DFT results

CaO(s) (Fm-3m), etch reaction CaO(s) + 2 Hhfac(g) → Ca(hfac)2(g) + H2O(g) by HSE06-D3(BJ)//r2SCAN+rVV10 (remark: only r2SCAN+rVV10 has a lab check's verdict) -> net reaction energy per atom removed -0.09 eV
β-ZrF4(100) with one added ZrF4 unit, reaction Zr* + 4 F* + NMe3(g) → ZrF4(NMe3)(g) at the added Zr atom (originally bonded to 6 F), 1.54 nm² cell by HSE06-D3(BJ)//r2SCAN+rVV10 (remark: not checked against measurements) -> net reaction energy per atom removed 0.52 eV
MgF2(s) (P42/mnm), etch reaction MgF2(s) + 2 Hacnac(g) → Mg(acnac)2(g) + 2 HF(g) (acnac = 4-iminopent-2-en-2-olate) by r2SCAN+rVV10 -> net reaction energy per atom removed 3.41 eV
BaF2 (111), reaction Ba* + 2 F* + HCl(g) → Ba vacancy + BaFCl(g) + HF(g) at a top Ba atom (originally bonded to 7 F), 1.48 nm² cell by r2SCAN+rVV10 (remark: this method missed its lab check on which materials etch) -> net reaction energy per atom removed 5.70 eV
glassy HfOF2, reaction Hf* + 4 F* + 4 SiI4(g) → Hf vacancy + HfI4(g) + 4 SiFI3(g) at a top Hf atom (originally bonded to 6 F), 1.39 nm² cell by rev-vdW-DF2//r2SCAN+rVV10 (remark: r2SCAN+rVV10 missed its lab check on which materials etch; one site of one small amorphous model) -> net reaction energy per atom removed 1.68 eV
pristine (0001) facet of h-La2O3, reaction La* + 3 HCl(g) + NH3(g) → La vacancy holding 3 H + LaCl3(NH3)(g) at a top La atom (originally bonded to 6 O), 1.20 nm² cell by HSE06-D3(BJ)//r2SCAN+rVV10 (remark: not checked against measurements; the last uptake includes an O atom's return to its site) -> net reaction energy per atom removed -2.24 eV
ScF3(100) at its sixfold site, reaction Sc* + 3 F* + SiI4(g) → Sc vacancy + ScF2I(g) + SiFI3(g) at a top Sc atom (originally bonded to 6 F), 1.62 nm² cell by ωB97M-V//r2SCAN+rVV10 (remark: r2SCAN+rVV10 missed its lab check on which materials etch; includes a rearrangement of the surface; the vacancy's form may be peculiar to r2SCAN+rVV10) -> net reaction energy per atom removed 4.19 eV
CuCl(110), reaction Cu* + Cl* + NH3(g) → Cu vacancy + CuCl(NH3)(g) at a top Cu atom (originally bonded to 3 Cl), 1.60 nm² cell by HSE06-D3(BJ)//r2SCAN+rVV10 (remark: not checked against measurements; the whole slab distorted, so it may not be the real surface) -> net reaction energy per atom removed 1.08 eV
α-AlF3(01-12) at its sixfold site, reaction Al* + 3 F* + 2 pyridine(g) → Al vacancy + AlF3(py)2(g) (py = pyridine) at a top Al atom (originally bonded to 6 F), 1.92 nm² cell by r2SCAN+rVV10 (remark: not checked against measurements) -> net reaction energy per atom removed 2.86 eV
(100)-oriented NiO with a clean surface, reaction Ni* + 2 HCl(g) + TMEDA(g) → Ni vacancy holding 2 H + NiCl2(TMEDA)(g) (TMEDA = tetramethylethylenediamine) at a top Ni atom (originally bonded to 5 O), 1.38 nm² cell by rev-vdW-DF2//r2SCAN+rVV10 (remark: not checked against measurements; its electronic state is in doubt) -> net reaction energy per atom removed -1.79 eV
LiF(100), reaction Li* + F* + N2H4(g) → Li vacancy + LiF(N2H4)(g) at a top Li atom (originally bonded to 5 F), 1.18 nm² cell by rev-vdW-DF2//r2SCAN+rVV10 (remark: not checked against measurements) -> net reaction energy per atom removed 2.80 eV
fluorinated anatase TiO2(101), with 10.3 F per nm², reaction Ti* + 4 F* + H2(g) → Ti vacancy + TiHF3(g) + HF(g) at a top Ti atom (originally bonded to 4 O and 2 F), 1.16 nm² cell by rev-vdW-DF2//r2SCAN+rVV10 (remark: r2SCAN+rVV10 missed its lab check on which materials etch) -> net reaction energy per atom removed 4.87 eV
LaCl3 (10-10), reaction La* + 3 Cl* + HCOOH(g) → La vacancy + LaCl2(HCOO)(g) + HCl(g) at a top La atom (originally bonded to 8 Cl), 1.96 nm² cell by HSE06-D3(BJ)//r2SCAN+rVV10 (remark: r2SCAN+rVV10 missed its lab check on which materials etch) -> net reaction energy per atom removed 4.91 eV
SrF2 (111), reaction Sr* + 2 F* + HCOOH(g) → Sr vacancy + SrF(HCOO)(g) + HF(g) at a top Sr atom (originally bonded to 7 F), 1.29 nm² cell by rev-vdW-DF2//r2SCAN+rVV10 (remark: r2SCAN+rVV10 missed its lab check on which materials etch) -> net reaction energy per atom removed 5.87 eV
GaF3(s) (R-3c), etch reaction GaF3(s) + 2 Hacnac(g) → GaF(acnac)2(g) + 2 HF(g) (acnac = 4-iminopent-2-en-2-olate) by ωB97M-V//r2SCAN+rVV10 (remark: only r2SCAN+rVV10 has a lab check's verdict) -> net reaction energy per atom removed 1.53 eV
β-PbF2(111) surface, reaction Pb* + 2 F* + HBr(g) → Pb vacancy + PbFBr(g) + HF(g) at a top Pb atom (originally bonded to 7 F), 1.35 nm² cell by rev-vdW-DF2//r2SCAN+rVV10 (remark: r2SCAN+rVV10 missed its lab check on which materials etch; may include a rearrangement of the surface; the vacancy's form may be peculiar to r2SCAN+rVV10) -> net reaction energy per atom removed 2.77 eV
fluorinated rutile SnO2(110), with 9.3 F per nm², reaction Sn* + 4 F* + 3 CH3SH(g) → Sn vacancy + SnF(SCH3)3(g) + 3 HF(g) at a top Sn atom (originally bonded to 5 O and 1 F), 1.29 nm² cell by HSE06-D3(BJ)//r2SCAN+rVV10 (remark: r2SCAN+rVV10 missed its lab check on which materials etch; sensitive to the slab's thickness) -> net reaction energy per atom removed 4.81 eV
NiCl2(10-14) surface with one added formula unit of NiCl2, reaction Ni* + 2 Cl* + CH3OH(g) → NiCl(OCH3)(g) + HCl(g) at the added Ni atom (originally bonded to 4 Cl), 1.44 nm² cell by rev-vdW-DF2//r2SCAN+rVV10 (remark: r2SCAN+rVV10 missed its lab check on which materials etch; its electronic state is in doubt) -> net reaction energy per atom removed 1.47 eV
MnCl2(s) (R-3m), etch reaction MnCl2(s) + 2 HNMe2(g) → Mn(NMe2)2(g) + 2 HCl(g) by ωB97M-V//r2SCAN+rVV10 (remark: only r2SCAN+rVV10 has a lab check's verdict) -> net reaction energy per atom removed 5.40 eV
SnF4(s) (I4/mmm), etch reaction SnF4(s) + 3 C2H6(g) → SnF(C2H5)3(g) + 3 HF(g) by RPBE//r2SCAN+rVV10 (remark: only r2SCAN+rVV10 has a lab check's verdict) -> net reaction energy per atom removed 2.54 eV
W bulk (Im-3m), etch reaction W(s) + 4 CO(g) → W(CO)4(g) by RPBE//r2SCAN+rVV10 (remark: not checked against measurements) -> net reaction energy per atom removed -0.83 eV
FeF3(s) (R-3c), etch reaction FeF3(s) + Hhfac(g) → FeF2(hfac)(g) + HF(g) by ωB97M-V//r2SCAN+rVV10 (remark: only r2SCAN+rVV10 has a lab check's verdict) -> net reaction energy per atom removed 2.10 eV
YF3(010), reaction Y* + 3 F* + 2 CH3OH(g) → Y vacancy + YF(OCH3)2(g) + 2 HF(g) at a top Y atom (originally bonded to 8 F), 1.66 nm² cell by ωB97M-V//r2SCAN+rVV10 (remark: r2SCAN+rVV10 missed its lab check on which materials etch) -> net reaction energy per atom removed 7.78 eV
fluorinated monoclinic ZrO2(-111) surface at a F coverage of 18.0 nm⁻², reaction Zr* + 4 F* + 2 H(Me2amd)(g) → Zr vacancy + ZrF2(Me2amd)2(g) + 2 HF(g) (Me2amd = N,N'-dimethylacetamidinate) at a top Zr atom (originally bonded to 6 F; already out on the surface, 6.4 Å from its lattice site), in a rebuilt form of the surface, 1.33 nm² cell by ωB97M-V//r2SCAN+rVV10 (remark: r2SCAN+rVV10 missed its lab check on which materials etch; the last uptake includes an O atom's return to its site; the surface has many rebuilt forms, and lower ones may exist; the surface is metastable, as it has a lower form) -> net reaction energy per atom removed 3.27 eV
CoF2 (110), reaction Co* + 2 F* + Sn(acac)2(g) → Co vacancy + CoF(acac)(g) + SnF(acac)(g) at a top Co atom (originally bonded to 5 F), 1.25 nm² cell by r2SCAN+rVV10 (remark: this method missed its lab check on which materials etch) -> net reaction energy per atom removed 3.38 eV
HfF4(100) surface with one added formula unit of HfF4, reaction Hf* + 4 F* + 3 HCOOH(g) → HfF(HCOO)3(g) + 3 HF(g) at the added Hf atom (originally bonded to 6 F), 1.52 nm² cell by rev-vdW-DF2//r2SCAN+rVV10 (remark: r2SCAN+rVV10 missed its lab check on which materials etch) -> net reaction energy per atom removed 2.01 eV
chlorinated monoclinic HfO2(-111), with 9.2 Cl per nm², reaction Hf* + 4 Cl* + 2 CF3COOH(g) → Hf vacancy + HfCl2(CF3COO)2(g) + 2 HCl(g) at a top Hf atom (originally bonded to 4 O and 3 Cl), 1.31 nm² cell by ωB97M-V//r2SCAN+rVV10 (remark: r2SCAN+rVV10 missed its lab check on which materials etch; includes the strain of a crowded layer; may include a rearrangement of the surface) -> net reaction energy per atom removed 1.79 eV
Y2O3(s) (Ia-3), etch reaction 1/2 Y2O3(s) + 3 CF3COOH(g) → Y(CF3COO)3(g) + 1.5 H2O(g) by rev-vdW-DF2//r2SCAN+rVV10 (remark: only r2SCAN+rVV10 has a lab check's verdict) -> net reaction energy per atom removed 0.39 eV
ZnF2(110), reaction Zn* + 2 F* + 2 iPrOH(g) → Zn vacancy + Zn(OiPr)2(g) + 2 HF(g) at a top Zn atom (originally bonded to 5 F), 1.65 nm² cell by RPBE//r2SCAN+rVV10 (remark: r2SCAN+rVV10 missed its lab check on which materials etch) -> net reaction energy per atom removed 2.66 eV
Al2O3(s) (R-3c), etch reaction 1/2 Al2O3(s) + 3 HCl(g) + CH3CN(g) → AlCl3(CH3CN)(g) + 1.5 H2O(g) by rev-vdW-DF2//r2SCAN+rVV10 (remark: only r2SCAN+rVV10 has a lab check's verdict) -> net reaction energy per atom removed 0.16 eV
LaF3(s) (P-3c1), etch reaction LaF3(s) + 3 CF3COOH(g) → La(CF3COO)3(g) + 3 HF(g) by rev-vdW-DF2//r2SCAN+rVV10 (remark: only r2SCAN+rVV10 has a lab check's verdict) -> net reaction energy per atom removed 3.73 eV
CuI(s) (F-43m), etch reaction CuI(s) + 2 pyridine(g) → CuI(py)2(g) (py = pyridine) by r2SCAN+rVV10 -> net reaction energy per atom removed 0.01 eV